amorphous 46.2ZnO–30.8GeO2–20.5WO3–2.6Ga2O3 (mol%) was studied in r2SCAN with HSE06's shift (remark: a learned potential made the glass), where its calculated E_Tauc equals 4.14 eV and its real part of the refractive index at 633 nm equals 1.872. amorphous Si61Mg39 oxynitride with 50% N was studied in r2SCAN with HSE06's shift (remark: a learned potential made the glass), where its calculated E_Tauc equals 4.81 eV and its real part of the refractive index at 633 nm equals 1.821. Within r2SCAN with HSE06's shift, amorphous 80.2SiO2–16.8K2O–3Li2O (mol%) (remark: a learned potential made the glass) is found to have a calculated E_Tauc of 6.15 eV and a real part of the refractive index at 633 nm of 1.486. amorphous Hf0.88Al0.12O0.95N0.66 was studied in r2SCAN with HSE06's shift (remark: a learned potential made the glass), where its calculated E_Tauc equals 3.40 eV and its real part of the refractive index at 633 nm equals 2.371. Within r2SCAN with HSE06's shift, amorphous B0.52Si0.48O1.16N0.387 (remark: a learned potential made the glass) is found to have a calculated E_Tauc of 5.04 eV and a real part of the refractive index at 633 nm of 1.595. Within r2SCAN with HSE06's shift, amorphous Ge20Te45S35 (remark: a learned potential made the glass; this method failed a lab check: Tauc gap, between like materials) is found to have a calculated E_Tauc of 0.842 eV. Within r2SCAN with HSE06's shift, amorphous 77Ta2O5-23Nb2O5 (mol%) (remark: a learned potential made the glass) is found to have a calculated E_Tauc of 4.37 eV and a real part of the refractive index at 633 nm of 2.123. Within r2SCAN with HSE06's shift, amorphous 62.1ZrO2–23TiO2–9.2Nb2O5–5.7La2O3 (mol%) (remark: a learned potential made the glass) is found to have a calculated E_Tauc of 4.41 eV and a real part of the refractive index at 633 nm of 2.224. Within r2SCAN with HSE06's shift, amorphous 66.7SiO2–19.3Al2O3–14Y2O3 (mol%) (remark: a learned potential made the glass) is found to have a calculated E_Tauc of 6.51 eV and a real part of the refractive index at 633 nm of 1.658. amorphous 33.3La2O3–25.4Nb2O5–41.3ZrO2 (mol%) was studied in r2SCAN with HSE06's shift (remark: a learned potential made the glass), where its calculated E_Tauc equals 4.63 eV and its real part of the refractive index at 633 nm equals 2.100. Within r2SCAN with HSE06's shift, amorphous 71.8SiO2–19.2K2O–9P2O5 (mol%) (remark: a learned potential made the glass) is found to have a calculated E_Tauc of 6.58 eV and a real part of the refractive index at 633 nm of 1.473. Within r2SCAN with HSE06's shift, amorphous Si0.76B0.24O0.752N0.752 (remark: a learned potential made the glass) is found to have a calculated E_Tauc of 5.17 eV and a real part of the refractive index at 633 nm of 1.760. Within r2SCAN with HSE06's shift, amorphous 66.7TiO2–25.8SiO2–7.5Ta2O5 (mol%) (remark: a learned potential made the glass) is found to have a calculated E_Tauc of 4.26 eV and a real part of the refractive index at 633 nm of 2.111. amorphous Ge40S50Te10 was studied in r2SCAN with HSE06's shift (remark: a learned potential made the glass; this method failed a lab check: Tauc gap, between like materials), where its calculated E_Tauc equals 1.29 eV. Within r2SCAN with HSE06's shift, amorphous Si51K30B19 oxide (remark: a learned potential made the glass) is found to have a calculated E_Tauc of 6.35 eV and a real part of the refractive index at 633 nm of 1.473. amorphous 55.7ZrO2–35TiO2–9.3La2O3 (mol%) was studied in r2SCAN with HSE06's shift (remark: a learned potential made the glass), where its calculated E_Tauc equals 4.41 eV and its real part of the refractive index at 633 nm equals 2.231. amorphous Al78Y12B10 oxynitride with 50% N was studied in r2SCAN with HSE06's shift (remark: a learned potential made the glass), where its calculated E_Tauc equals 4.44 eV and its real part of the refractive index at 633 nm equals 1.921. amorphous 59SiO2–20.5Al2O3–20.5CaO (mol%) was studied in r2SCAN with HSE06's shift (remark: a learned potential made the glass), where its calculated E_Tauc equals 6.57 eV and its real part of the refractive index at 633 nm equals 1.572. amorphous Si0.7Y0.3O0.74N0.74 was studied in r2SCAN with HSE06's shift (remark: a learned potential made the glass), where its calculated E_Tauc equals 4.57 eV and its real part of the refractive index at 633 nm equals 1.918. amorphous Ge5S60Se35 was studied in r2SCAN with HSE06's shift (remark: a learned potential made the glass; this method failed a lab check: Tauc gap, between like materials), where its calculated E_Tauc equals 2.05 eV. Within r2SCAN with HSE06's shift, amorphous Sb30Ge10Se36Te24 (remark: a learned potential made the glass; this method failed a lab check: Tauc gap, between like materials) is found to have a calculated E_Tauc of 0.984 eV. amorphous Sb19Ge14Se47Te20 was studied in r2SCAN with HSE06's shift (remark: a learned potential made the glass; this method failed a lab check: Tauc gap, between like materials), where its calculated E_Tauc equals 1.18 eV. Within r2SCAN with HSE06's shift, amorphous Si0.79Al0.21O1.111N0.523 (remark: a learned potential made the glass) is found to have a calculated E_Tauc of 5.51 eV and a real part of the refractive index at 633 nm of 1.703. amorphous 49.5Ta2O5–16.2Al2O3–14.4Nb2O5–19.8HfO2 (mol%) was studied in r2SCAN with HSE06's shift (remark: a learned potential made the glass), where its calculated E_Tauc equals 4.38 eV and its real part of the refractive index at 633 nm equals 2.052. Within r2SCAN with HSE06's shift, amorphous Si60B25P15 oxide (remark: a learned potential made the glass) is found to have a calculated E_Tauc of 7.95 eV and a real part of the refractive index at 633 nm of 1.482. Within r2SCAN with HSE06's shift, amorphous Ge20Sb10Te40Se30 (remark: a learned potential made the glass; this method failed a lab check: Tauc gap, between like materials) is found to have a calculated E_Tauc of 0.951 eV. amorphous 71ZnO–21.5WO3–7.5In2O3 (mol%) was studied in r2SCAN with HSE06's shift (remark: a learned potential made the glass), where its calculated E_Tauc equals 3.45 eV and its real part of the refractive index at 633 nm equals 2.065. Within r2SCAN with HSE06's shift, amorphous Hf55Ta45 oxide (remark: a learned potential made the glass) is found to have a calculated E_Tauc of 4.91 eV and a real part of the refractive index at 633 nm of 2.099. amorphous Zr50Pb27Ti23 oxide was studied in r2SCAN with HSE06's shift (remark: a learned potential made the glass), where its calculated E_Tauc equals 3.76 eV and its real part of the refractive index at 633 nm equals 2.291. amorphous 62.1ZnO–14.9In2O3–23WO3 (mol%) was studied in r2SCAN with HSE06's shift (remark: a learned potential made the glass), where its calculated E_Tauc equals 3.35 eV and its real part of the refractive index at 633 nm equals 2.058. Within r2SCAN with HSE06's shift, amorphous Hf0.56Al0.24Si0.2O0.752N0.752 (remark: a learned potential made the glass) is found to have a calculated E_Tauc of 3.75 eV and a real part of the refractive index at 633 nm of 2.212. amorphous Si0.68Y0.2B0.12O0.566N0.849 was studied in r2SCAN with HSE06's shift (remark: a learned potential made the glass), where its calculated E_Tauc equals 4.51 eV and its real part of the refractive index at 633 nm equals 1.906.